First-principles data

An O atom (bonded to 3 In and 1 Ga; 2.95 Å from the defect) at interstitial H (charge +1; as a hydroxyl; nearest metals Ga at 2.3 Å, In at 2.5 Å, Ga at 2.5 Å, Zn at 2.6 Å and Ga at 2.7 Å) in amorphous phase of InGaZnO4 (270 K/ps quench) was studied in LAK on r2SCAN geometries (remark: such values missed their lab check; a learned potential made the glass), where its quadrupole coupling C_Q of ¹⁷O equals -2.27 MHz. the post-reaction complex of the abstraction MoF6 + SiH3 → MoF5 + SiH3F in the gas phase (spin-1/2 state) was studied in r2SCAN-D4//ωB97X-D3(BJ) (remark: not checked against measurements), where its enthalpy at 298 K relative to the separated reactants equals -240.2 kJ/mol. L12 LaPb3 (cell and coordinates from the r²SCAN meta-GGA) was studied in LAK, where its mean Fermi velocity equals 9.61 ×10⁵ m/s. BHF(a) → BF(a) + H(a) on the Mo(111) facet was studied in r2SCAN+rVV10//rev-vdW-DF2 (remark: the same calculation in rev-vdW-DF2 missed its lab check), where its activation barrier from the adsorbed reactant equals 0.19 eV. Within r2SCAN meta-GGA, crystalline Si3Ge (P-4m2) with 7.5×10²⁰ cm⁻³ of In impurities at 2.08% Si-site occupancy (ordered alloy, periodic array of neutral dopants, site beside 2 Si and 2 Ge, at the undoped r2SCAN lattice, site symmetry mm2, no spin-orbit coupling) (remark: the same calculation in HSE06 missed its lab check; another form is close in energy, and other methods may prefer it) is found to have an optical effective mass (undoped host with as many holes in rigid bands) of 0.344 m_e and a unscreened plasma energy (undoped host with as many holes in rigid bands) of 1.74 eV. Within RPBE, Re at the Σ7 (21-30)[0001] symmetric tilt grain boundary in hcp Ru (one solute atom per 0.61 nm²) (remark: the same calculation in r2SCAN missed its lab check) is found to have a segregation energy from a substitutional site in bulk Ru (negative if bound) (most stable site) of -0.13 eV. The band of the bend of OH bonded to Hf and Si (mixed with the bend of OH bonded to Si; motion of the slab's own bonds; the higher in wavenumber of 2 such; 2 modes per cell) at the reacting site before the step Hf-O-H* + SiCl4 → Hf-O-SiCl3* + HCl (earlier: HfCl4 binds at O-H and loses Cl as HCl, then H2O replaces the grafted group's Cl with OH, releasing HCl (three times)) on (101)-oriented alpha-cristobalite SiO2 with 4.9 Q3 Si-OH surface sites per nm² (1.6 nm² per periodic cell) was studied in rev-vdW-DF2 (remark: not checked against measurements), where its infrared intensity (per cell, field normal to the surface) equals 16 km/mol. A Cl atom (bonded to Ti, and to Hf of the surface; one of 3 alike) of intact adsorbed TiCl4 on bare (-111) surface of monoclinic HfO2 (surface coverage 0.76 nm⁻²) was studied in r2SCAN on r2SCAN+rVV10 geometries, where its Bader charge of Cl (ground state) equals -0.62 e, its Bader charge of Cl (with the core hole, counting its charge) equals 0.05 e, its adsorbate's gain of Bader electrons with the core hole (which overstates the charge transfer) equals 0.20 and its range of the initial-state Cl 2p3/2 shifts over the like atoms (highest less lowest) equals 0.27 eV.